Calculated properties

Compound, Symmetry, Case, Functional, Remark, Result, experiment
SrGa2Se4, Cccm, under biaxial strain of -1.2% in the (010) plane, PBEsol, doubtful, hole mass (harmonic mean over directions) 0.352 m_e, -
ScBi2FeO6, R3, +2% biaxial strain in the (0001) plane, PBEsol, not the ground state; doubtful, hole mass (harmonic mean over directions) 3.303 m_e, -
ZrSi7C8, P3m1, -, GFN1-xTB (tight binding), -, hole mass (harmonic mean over directions) 1.264 m_e; elastic constant C11 362.4 GPa; elastic constant C12 114.2 GPa; elastic constant C13 78.75 GPa; elastic constant C33 369.2 GPa, -
ordered Zr0.6Hf0.4O2, C2/m, in the Zr3Ti2O10 lattice, LDA, -, hole mass (harmonic mean over directions) 0.702 m_e, -
zinc-blende SiC, -, "ε = +2.4% along [001], all other strain components zero", PBEsol, doubtful, hole mass (harmonic mean over directions) 0.495 m_e, "unstrained SiC (3C, F-43m): hole mass = 0.45 m_e"
Ge2HfTiO6, Amm2, -, PW91, -, hole mass (harmonic mean over directions) 0.821 m_e, -
wurtzite GaP, P63mc, -, RPBE, -, hole mass (harmonic mean over directions) 0.245 m_e, GaP (phase not stated): hole mass = 0.6 m_e (4 K)
RuIn3, P42/mnm, -1.5% uniaxial strain along [110], PBE, doubtful: the gap is so narrow that the bands may be inverted, hole mass (harmonic mean over directions) 0.255 m_e, -
ordered Ge0.1875Si0.8125, Cm, -, GFN1-xTB (tight binding), -, hole mass (harmonic mean over directions) 0.275 m_e, -
ordered GaSe0.75S0.25, P3m1, -, LDA, -, hole mass (harmonic mean over directions) 0.253 m_e, -
KV2O5, Pmmn, -, PBE, doubtful, hole mass (harmonic mean over directions) 4.272 m_e, -
Si5GeN8, Pm, +0.75% biaxial strain in the (001) plane, PBE, -, "hole mass (harmonic mean over directions) 1.082 m_e; energy relative to the unstrained cell 1.622 meV/atom; mean in-plane stress, positive in tension 3.167 GPa", -